Calculated properties

We ran r²SCAN ΔSCF on r²SCAN+rVV10 geometries on a surface Mo atom (bonded to 10 Mo, and to 2 C of the adsorbate; 0.2 Å above the adsorbate-free surface's top heavy atom) beside intact adsorbed HfCp(NMe2)3 on bare Mo(110) (coverage 0.89 per nm²) (remark: its lab check passed, but had no case like this; partly dissociated, with a bond stretched by over 18%) and found that its E$_B$(Mo 3d5/2) (E$_F$ = 0, calibrated to one experimental line) is 227.99 eV, its XPS chemical shift of Mo 3d5/2 from the substrate component is 0.10 eV, its initial-state contribution to the Mo 3d5/2 core-level shift relative to the substrate peak is 0.25 eV and its core-hole screening contribution to the Mo 3d5/2 BE shift relative to the substrate signal is -0.15 eV.